Computed values

Within r2SCAN, Mn4Co8GeSi3 [R-3m] is found to have a shortest Mn–Co distance of 2.40 Å, a shortest Co–Si distance of 2.41 Å and a shortest Co–Ge distance of 2.44 Å. Within r2SCAN + SOC, C12H9CoO4 [C2/c, no. 15] is found to have an electronic band gap at the r2SCAN+SOC level of 2.73 eV.